- the reaction CH3CH(CH3)CH3* → CH3C(CH3)CH3* + H* on Ru(10-15): harmonic transition-state theory on optB88-vdW//rev-vdW-DF2 (remark: the same calculation in rev-vdW-DF2 missed its lab check on barriers) log10(k1/s⁻¹), forward step, T = 200 °C 8.7, log10(k1/s⁻¹), forward step, T = 300 °C 9.4, log10(k1/s⁻¹), forward step, T = 400 °C 9.9, log10(k_rev/s⁻¹) at 300 °C, per site at unit coverages 6.9, log10 of the reaction probability per incident gas molecule at 300 °C -0.4
- reaction MoCp2* + H* → Mo(Cp)* + CpH* on Mo(111): harmonic transition-state theory on RPBE//rev-vdW-DF2 (remark: the saddle is only one stage's, and another may be higher; DFT didn't follow the whole path) 200 °C forward rate constant per site at unit coverages, log10(k/s⁻¹) -2.1, 300 °C forward rate constant per site at unit coverages, log10(k/s⁻¹) 0.5, 400 °C forward rate constant per site at unit coverages, log10(k/s⁻¹) 2.4, log10(k_rev/s⁻¹) at 300 °C, per site at unit coverages -2.2